Q: What does r²SCAN give for Cu$_4$ScTi(0 0 1) (space group P4/mmm, #123) (top layer Cu, then Cu and Ti)?
A: The work function φ is 3.67 eV.

Task: estimate the r²SCAN result for CoSiV(1 0 1) (space group Pnma, #62) (top layer VSi, then V).
Answer: work function φ 4.24 eV

Q: What does HSE06 give for a substitutionally disordered alloy of Ca$_{0.767}$Mg$_{0.233}$CN$_2$ (space group R-3m, #166)?
A: The band gap to the lowest conduction band at (0.5, 0, 0.5) on the Brillouin zone boundary is 5.25 eV and the energy of the lowest conduction band near the k-point (0.46, 0, 0.84) above the valence-band top is 5.34 eV.

Q: What does r2SCAN with HSE06 band edges give for S on F's site in Ba2ZnF6 (space group I4/mmm) (site 4c at 0 0.5 0) (remark: further charges may be stable)?
A: The number of unpaired electrons in the +2 charge state is 1, the number of unpaired electrons in the +1 charge state is 0.00, the number of unpaired electrons in the 0 charge state is 1 and the number of unpaired electrons in the -1 charge state is 0.00.

Task: estimate the r²SCAN result for the (001) surface of MnAl2Se3S (space group P1) (ending in half a plane of Al over SeS, from the bulk band edges).
Answer: E$_{vac}$ − E$_{CBM}$ 4.68 eV

Q: What does r2SCAN with HSE06 band edges give for a Cd vacancy defect (v$_\text{Cd}$) in BeCdSe$_2$ (space group Pna2$_1$, #33) (in the growth that favours it most)?
A: The defect formation energy ΔH$_D$,q (q = +2, E$_F$ = E$_V$) is 1.18 eV, the defect formation energy ΔH$_D$,q (q = -1, E$_F$ = E$_V$) is 2.53 eV and the defect formation energy ΔH$_D$,q (q = -2, E$_F$ = E$_V$) is 3.67 eV.

Q: What does r²SCAN give for the (10-10) surface of BaCaAu2In2 (space group P-3m1) (ending in BaCa over AuIn and, on the other side, ending in AuIn over AuIn)?
A: The average surface energy is 0.89 J/m² and the isotropic part of the mean tensile surface stress is 0.1 N/m.

Task: estimate the PBE0 result for a silicon–nitrogen divacancy (v$_\text{Si}$–v$_\text{N}$) in sinoite (N$_2$OSi$_2$) (remark: v_N–v_Si(-3) can rearrange into a lower defect; v_N–v_Si(-3) may not be converged; v_N–v_Si can rearrange into a lower defect; v_N can rearrange into a lower defect; the host may rearrange around v_Si(-2); v_Si can rearrange into a lower defect).
Answer: pairing energy (> 0 is attractive) for v$_\text{N}$ (q = -1) + v$_\text{Si}$ (q = -2) → (v$_\text{N}$-v$_\text{Si}$) (q = -3) 5.07 eV

Q: What does r2SCAN with HSE06 band edges give for a Ca-for-Li substitution (Ca$_\text{Li}$) in H$_6$Li$_2$Pt (space group Fm-3m, #225) (in equilibrium with the phases into which the crystal would decompose)?
A: The defect formation energy at mid-gap is -1.05 eV.

Q: What does HSE06 give for ordered Cd$_{0.75}$Zn$_{0.25}$Te(1 1 0) (space group I-42m, #121) (top layer Te, then 2 Cd, from the bulk band edges)?
A: The E$_{vac}$ − E$_{CBM}$ is 3.99 eV.

Q: What does r2SCAN with HSE06 band edges give for an O vacancy defect (v$_\text{O}$) in bronze-phase O$_2$Ti (site 4i at 0.13 0 0.5, in the growth that favours it most) (remark: further charges may be stable)?
A: The defect formation energy at mid-gap is -1.59 eV.

Q: What does r2SCAN+rVV10 with HSE06 band edges give for a Sb-on-S antisite (Sb$_\text{S}$) in S$_3$Sb$_2$ (space group C2/m, #12) (site 4i at 0.13 0 1.07, in the growth that favours it most) (remark: further charges may be stable)?
A: The defect formation energy ΔH$_D$,q (q = +1, E$_F$ = E$_V$) is 0.05 eV, the defect formation energy ΔH$_D$,q (q = 0, E$_F$ = E$_V$) is 0.97 eV and the defect formation energy ΔH$_D$,q (q = -1, E$_F$ = E$_V$) is 1.69 eV.

Q: What does HSE06 give for B$_2$O$_6$SrTi(10-14) (space group R-3, #148) (top layer O, then O and B, from the bulk band edges)?
A: The E$_{vac}$ − E$_{CBM}$ is 3.09 eV.

Task: estimate the r²SCAN result for B$_4$Ba$_5$F$_2$O$_{10}$(1 0 0) (space group C2/c, #15) (top layer half a layer of Ba, then O, from the bulk band edges).
Answer: E$_{vac}$ − E$_{CBM}$ -1.72 eV

Task: estimate the r2SCAN with HSE06 band edges result for an O vacancy defect (v$_\text{O}$) in La$_2$O$_9$Ti$_3$ (space group C2/m, #12) (site 2c at 0 0 0.5) (remark: further charges may be stable; The perfect crystal gains by a distortion that a defect or a carrier set off in another calculation, so it is probably unstable at 0 K, and these numbers are for the undistorted form).
Answer: (+2/+1) double donor level above the valence band 3.55 eV, (+2/+1) double donor level below the conduction band 0.00 eV, (+1/0) donor level above the valence band 3.56 eV and (+1/0) donor level below the conduction band 0.00 eV

Q: What does r2SCAN+rVV10 give for TaNiSe5 (space group Cmcm)?
A: The repeat distance per layer in the bulk is 6.32 Å and the minimum interatomic separation between neighbouring layers is 3.75 Å.